Formula	Space group	System	Method	Remark	Result
Nd$_{10}$S$_{19}$	P4$_2$/n	substitutional fluorine impurity at the sulfur site (F$_{S}$), site 8g at 0.05 0.15 0.56	DD-RSH-CAM	4f levels left out	transition level above valence band (+1/0) 1.30 eV; transition level below conduction band (+1/0) 0.02 eV
AlGaAg$_2$Se$_4$	I$\bar{4}$	substitutional magnesium impurity at the gallium site (Mg$_{Ga}$)	r²SCAN+rVV10 with HSE06 band edges	-	transition level above valence band (0/-1) 0.06 eV; transition level below conduction band (0/-1) 1.82 eV
GaLu$_5$S$_9$	P$\bar{1}$	sulfur-on-gallium antisite defect (S$_{Ga}$)	r²SCAN with HSE06 band edges	further charges may be stable	transition level above valence band (+3/+1) 0.29 eV; transition level below conduction band (+3/+1) 2.47 eV; transition level above valence band (0/-1) 1.44 eV; transition level below conduction band (0/-1) 1.32 eV
GaN	-	argon in an interstitial position (Ar$_{i}$)	r²SCAN with HSE06 band edges	-	transition level above valence band (+2/+1) 0.36 eV; transition level below conduction band (+2/+1) 2.84 eV